RPA@r²SCAN run on cubic Mg₄SeO₃ [#221] (remark: doubtful: the cell and its end members may not have kept one structure) finished: ΔH_mix relative to MgO (Fm-3m) and MgSe (Fm-3m) = 550.7 meV atom⁻¹